## Ir in Fm-3m, sheared along [11-2] on the (111) plane with hydrostatic pressure held at 8 GPa, remaining stresses relaxed, stress and strain referenced to the hydrostatically compressed crystal
r²SCAN results
strain normal to the plane (at 1.4% shear strain): 0.0 %
strain normal to the plane (at 3.5% shear strain): 0.1 %
strain normal to the plane (at 7% shear strain): 0.4 %
strain normal to the plane (at 10.5% shear strain): 0.8 %

## amorphous Ta2O5 with 4.7 OH/nm², tricarbonyl(trimethylenemethane)ruthenium adsorbed on a full inhibitor layer of bis(dimethylamino)dimethylsilane (bound by SiMe2(NMe2)2 + H* → SiC4H12N* + C2H7N; 3.1 per nm²), A = 1.27 nm² per cell
optB88-vdW//r²SCAN+rVV10 results
remark: not checked against measurements; one patch of a glass that a learned potential made; the slab has a lower form
molecular adsorption energy (negative if bound): -0.58 eV

## initial intermediate in aqueous-phase Si–N bond breaking by HF2⁻ in the Si(CH3)2(NH2)–NHSiH3 cluster model of SiCN, 3 further explicit waters, etchant at 1 mol/L, associative path; at this point: adduct
ωB97M-V/SMD//B3LYP-D4 results
Si-N Wiberg bond order (bond to the leaving group): 0.76
intrinsic atomic orbital charge on the central Si: 1.63 e
intrinsic atomic orbital charge on the leaving N: -1.16 e
Si-F Wiberg bond order (new bond): 0.44

## fluorinated bixbyite In2O3(111) with 3.4 F/nm², reaction In(acac)2* + F* + Hacac(g) → In(acac)3* + HF(g) at a top In atom (originally bonded to 3 O and 3 F), surface area of 1.78 nm² per cell
HSE06-D3(BJ)//r²SCAN+rVV10 results
remark: not checked against measurements; a state may be metastable
reaction energy of the ligand's uptake: 0.50 eV

## polar orthorhombic (Pca21) ZrO2 with Mn on 3.12% of the cation sites and compensating vacancies on 1.56% of the O sites, stress-free, one quasi-random Zr31MnO63 cell, single domain, axis 1 the long one and 3 along the polarization as counted from fluorite
r²SCAN+rVV10 results
remark: not checked against measurements
elastic constant C11: 360 GPa
elastic constant C22: 372 GPa
elastic constant C33: 370 GPa
elastic constant C23: 124 GPa
elastic constant C13: 110 GPa
elastic constant C12: 141 GPa

## Si(111), with one Cl on each top Si atom, after adsorbing 1.7 Cl per nm², removal of one surface atom as SiCl4(g), 1.15 nm² cell
RPBE//r²SCAN+rVV10 results
remark: not checked against measurements; a rebuilt layer, which a real surface needn't reach; an upper bound
removal energy (at the easiest site found, with any ligands taken from the surface): -0.61 eV

## α-cristobalite SiO2(101) surface with 4.9 single silanol groups per nm², C atom (in C2H7HfO2S; bonded to 3 H and O; one of 2 alike) of the adsorbed product of the step O-Hf(OMe)3* + H2S → O-Hf(OMe)2(SH)* + MeOH (earlier: Hf(OMe)4 monomer binds at O-H and loses OMe as MeOH), areal coverage of 0.61 per square nanometer
r²SCAN ΔSCF on r²SCAN+rVV10 geometries results
remark: its lab check passed, but had no case like this; the product may have lower forms
core-level C 1s binding energy (from the vacuum level of the adsorbate-free surface, calibrated to one measured line): 291.85 eV

## In-Ga-Zn oxide (amorphous, 2:2:1 metal atomic ratio), O atom (bonded to 1 In and 2 Ga; 2.77 Å from the defect) at interstitial H (charge -1; as H on metal; nearest metals In at 1.9 Å, In at 1.9 Å, Zn at 3.0 Å, Ga at 3.3 Å and In at 3.4 Å)
LAK on r²SCAN geometries results
remark: such values missed their lab check; a learned potential made the glass; usually not the lowest form at this charge
quadrupole coupling C_Q of ¹⁷O: 4.77 MHz